Simulation summary

| compound | symmetry | case | theory | remark | result |
|---|---|---|---|---|---|
| PtCo3Fe3Mn | P4mm | neutral Fe antisite on the Pt site (Fe_Pt), cell size N_atoms = 32 | GGA-PBEsol | not the ground state | density of states within about 0.4 eV of the Fermi level 1.356 states/eV per atom; spin polarisation near the Fermi level -2.04 %; net spin moment of the cell 61.62 μB; largest spin moment on one atom 2.747 μB |
| HfTi2N3 | P-1 | - | HSE06 | - | density of states within about 0.4 eV of the Fermi level 0.332 states/eV per atom |
| ordered W1.5Mo1.5Al | Pmm2 | In atom occupying an Al lattice site (In_Al) (site 1 of 2), on 1 of 8 sublattice sites | rev-vdW-DF2 | - | density of states within about 0.4 eV of the Fermi level 0.427 states/eV per atom |
| Sc2SbS | R-3m | Se atom occupying a S lattice site (Se_S), on 1 of 7 sublattice sites | HSE06 | - | density of states within about 0.4 eV of the Fermi level 0.357 states/eV per atom |
| ordered Hf0.5Zr0.5Ge | R-3m | neutral Zr monovacancy (V_Zr), cell size N_atoms = 28 | r2SCAN+SOC | - | density of states within about 0.4 eV of the Fermi level 0.321 states/eV per atom |
| Pd2BaPSb | I4/mmm | neutral Pd monovacancy (V_Pd) (next to 4 Sb), cell size N_atoms = 30 | GGA-PBEsol | - | density of states within about 0.4 eV of the Fermi level 0.433 states/eV per atom |
| Np3YSb4 | Pm-3m | - | LDA | - | density of states within about 0.4 eV of the Fermi level 2.881 states/eV per atom; spin polarisation near the Fermi level 92.19 %; largest spin moment on one atom 3.727 μB |
| Hf2TaS5Te | P3m1 | Ga substituting for Hf (6-fold site), 1 in 8 | LDA | - | density of states within about 0.4 eV of the Fermi level 0.386 states/eV per atom |
| Zr6CuBi2 | P-62m | Pb substituting for Bi, 25% Pb | r²SCAN | - | density of states within about 0.4 eV of the Fermi level 0.799 states/eV per atom |
| CuAl2-type Sn2Fe | - | Nb atom occupying a Fe lattice site (Nb_Fe), x_Nb = 12.5% | r2SCAN+rVV10 | not the ground state | density of states within about 0.4 eV of the Fermi level 0.522 states/eV per atom; spin polarisation near the Fermi level -20.45 %; net spin moment of the cell 14.61 μB; largest spin moment on one atom 2.568 μB |
| CsCl-type AlRh | - | Li atom occupying a Rh lattice site (Li_Rh), on 1 of 32 sublattice sites | GGA-PBEsol | - | density of states within about 0.4 eV of the Fermi level 0.307 states/eV per atom |
| rhombohedral Sb | R-3m | substitutional Nb atom (Nb_Sb), on 1 of 54 sublattice sites | GGA-PBEsol | - | density of states within about 0.4 eV of the Fermi level 0.338 states/eV per atom |
| AlYSi | P31m | - | v2-sregTM | - | density of states within about 0.4 eV of the Fermi level 0.409 states/eV per atom |
| NiIr2O6 | P4_2/mnm | - | BEEF-vdW | - | density of states within about 0.4 eV of the Fermi level 0.563 states/eV per atom; spin polarisation near the Fermi level 21.04 %; largest spin moment on one atom 1.045 μB |
| Al4AgNi3 | P4/mmm | neutral Al antisite on the Ag site (Al_Ag), cell size N_atoms = 32 | r²SCAN | - | density of states within about 0.4 eV of the Fermi level 0.309 states/eV per atom |
| InNiNb4C2 | P-6m2 | neutral In antisite on the Nb site (In_Nb) (site 2 of 2), cell size N_atoms = 32 | r²SCAN | - | density of states within about 0.4 eV of the Fermi level 0.489 states/eV per atom |